crystal & symmetry & system & functional & remark & result \\
\hline
diplatinum silicide & P-62m & Al at the Pt position (Al(Pt)) (11-fold site), 5.56% Al-doped & v2-sregTM & - & DOS within ~0.4 eV of E_F 0.192 states/eV per atom \\
Pb2GeBr6 & P-31m & neutral Ar interstitial defect (Ar(i)), relative to the pure elements, supercell of 27 atoms & HSE06 & doubtful: it includes the strain energy of another functional's geometry & defect formation energy 1.19 eV \\
neodymium dioxide & C2/m & (010) surface, film 8.0 angstroms in thickness & PBEsol & - & magnetic moment 1.00 Bohr magnetons per atom \\
Y2Ni2Cu3 & C2/m & (100) surface, film 13.2 angstroms in thickness & HISS & - & work function Φ 3.06 eV \\
Mo2S3Te & Pmc21 & - & rVV10 & doubtful & electron band mass 0.66 m₀ \\
In2Ga2AlAs5 & I-4m2 & (100) surface, film 8.2 angstroms in thickness & vdW-DF3-opt1 & - & ionisation energy 5.08 eV \\
AuCr4GaS8 & F-43m & Cd at the Au position (Cd(Au)), 1 out of 4 & r²SCAN & not the ground state; doubtful & spin polarization near E_F 33.57 % \\
DyCd & Pm-3m & (110) surface, film 5.3 angstroms in thickness & PBEsol & - & work function Φ 3.34 eV \\
Sc4InGaN2 & P-6m2 & neutral Ga on the N site (Ga(N)), supercell of 32 atoms & r²SCAN & - & average displacement of first-nearest-neighbor atoms away from the defect site 0.213 Å; displacement d_max of the most displaced host atom 0.235 Å \\
Y4Zn3Sn & R-3m & (10-10) surface, film 5.8 angstroms in thickness & WC & doubtful: it includes the strain energy of another functional's geometry & E_surf 1.44 J/m^2 \\
TiS2I2 & P-1 & sheet, 2 layers & HLE17 & - & calculated smallest valence-to-conduction band gap at the same k-point 0.948 eV \\
MnCo & Pmma & (100) surface, film 5.8 angstroms in thickness & PBEsol & doubtful & magnetic moment 0.21 Bohr magnetons per atom \\
CsAgZrF6 & P312 & neutral vacant F site (Va(F)), supercell of 54 atoms & DD-r2SCANH & doubtful & calculated largest gap near E_F 4.572 eV \\
selenium dioxide & Pmc21 & Al at the Se position (Al(Se)) (site 2 of 2), 1 out of 8 & r2SCAN+D3(BJ) & doubtful: it includes the strain energy of another functional's geometry & substitution energy E_sub -3.64 eV \\
ScPdP & P-62m & (10-10) surface, film 17.0 angstroms in thickness & r²SCAN & - & calculated electronic band gap 0.00 eV \\
CsVCl6 & F-43m & Sn at the vanadium position (Sn(V)), 1 out of 4 & DD-PBE0 & doubtful & net spin magnetization integrated over the cell 1 μ_B \\
A15 Cr3Ge & - & Au at the Cr position (Au(Cr)), 1 out of 24 & LDA & - & DOS within ~0.4 eV of E_F 0.873 states/eV per atom \\
BaSrCu2O4 & P-1 & - & PBEsol & - & average nearest-neighbor distance around Ba (CN = 7) 2.703 Å \\
RbNbCl6 & R-3 & - & LDA & doubtful & electron band mass 1.20 m₀ \\
Sc2ZrO & Cmmm & - & r2SCAN+D3(BJ)-ATM & - & E_f -1.62 eV per atom \\
HfFePd6 & P63/mmc & Au at the Pd position (Au(Pd)) (site 2 of 2), 1 out of 24 & r²SCAN & - & DOS within ~0.4 eV of E_F 0.441 states/eV per atom; spin polarization near E_F -28.62 %; net spin magnetization integrated over the cell 17.01 μ_B; maximum spin magnetic moment on a single atom 3.671 μ_B \\
Ti3Ir2CoGa2Al & Amm2 & - & MS-PBEl & doubtful: it includes the strain energy of another functional's geometry & E_f -0.78 eV per atom \\
Sc2NO & R-3m & - & r2SCAN+SOC & - & DOS within ~0.4 eV of E_F 0.259 states/eV per atom \\
Au3Ag2Sn3 & P63/mcm & - & WC & doubtful: it includes the strain energy of another functional's geometry & E_f -0.08 eV per atom \\